Calculated properties

crystal  system  theory  ionization potential [eV]
MoSe<sub>2</sub>  two-dimensional structure  hybrid DFT (HSE06)  5.76
MgBrI  two-dimensional structure  hybrid DFT (HSE06)  6.84